Simulation summary

Zr2IrPt3Si4 in P-4m2 / r2SCAN / DOS near EF (about ±0.4 eV) 0.195 states/eV per atom
NpPd2Si2 in I4/mmm / HISS (remark: not the ground state) / DOS near EF (about ±0.4 eV) 0.428 states/eV per atom / spin polarisation near the Fermi level -10.93 % / highest spin magnetic moment among all atomic sites 3.773 Bohr magnetons
W5Si3 (pentatungsten trisilicide) in C2/c, zirconium at the tungsten position (Zr(W)) (15-fold site), 1 in 20 / r²SCAN+SOC / DOS near EF (about ±0.4 eV) 0.489 states/eV per atom
tetragonal Nb4N3, aluminum at the niobium position (Al(Nb)) (5-fold site), 1 in 20 / r2SCAN / DOS near EF (about ±0.4 eV) 0.379 states/eV per atom